First-principles data

With PET-OMat-S (machine-learned potential), we obtain for the Hf-Co-Ni compound HfCoNi₄ (F4̄3m) (remark: without LO-TO splitting) a highest Γ-point phonon frequency of 404 1/cm.

With GW (G₀W₀@HSE06), we obtain for Pb₃SnSeTe₂S (Pmm2) (remark: doubtful: the k-points may have missed a band edge, or a crossing of bands) a computed Eg of 0.60 eV.

Calculations on the Ru-Co-Pt-Cu compound Ru₂CoPt₄Cu (P4/mmm) with DFT (PBEsol) yield an E_form of 0.08 eV per atom.

Calculations on C6H4S4 (P-1) (at 1.5 GPa) with HSE12 yield a computed minimum direct band gap of 2.807 eV and a direction-averaged hole mass mh (harmonic mean) of 1.848 m₀.

Calculations on Ge₂Ga₂S₅ (P3̄m1) with N12-SX yield a density of states within about 0.2 eV of the Fermi energy of 0.053 states/eV per atom.

With DFT-LDA, we obtain for the Ta-Mn-Ru compound Ta₂MnRu (P4/mmm) a magnetic moment of 0.00 μB per atom.

Calculations on Hf₂TiSiO₈ (P2/m) with HSE06 hybrid DFT yield a computed minimum direct band gap of 3.835 eV.

With r2SCAN meta-GGA, we obtain for the nickel platinum silicide NiPt₃Si₈ (Pm3̄m) (under biaxial strain of -1.2% in the (110) plane) a ρ of 7.923 g/cc, a mean distance to the closest neighbouring atom of 2.396 angstrom, a minimum first-shell coordination distance d_min of Ni of 2.366 angstrom, a largest Ni–ligand distance in the first coordination shell of 2.374 angstrom and a (110) out-of-plane strain of 1.833 %.

Calculations on beta-Nb2C (P-31m) (+2.25% shear strain between [11-20] and [1-100]) with HSE06 hybrid DFT yield a density of states within about 0.2 eV of the Fermi energy of 0.294 states/eV per atom.

With GW (G₀W₀@HSE06), we obtain for Li₂SrPH (Cmcm) a computed minimum direct band gap of 3.053 eV.

Calculations on the copper mercury indium selenide CuHg₂InSe₄ (Cm) with HSE06 hybrid DFT yield a computed Eg of 0.23 eV.

With HSE06 hybrid DFT, we obtain for ordered Hf₀.₂₅Ti₀.₇₅O₂ (Immm) (+1.6% uniaxial strain parallel to [100]) a V/N of 10.9 Å³/atom.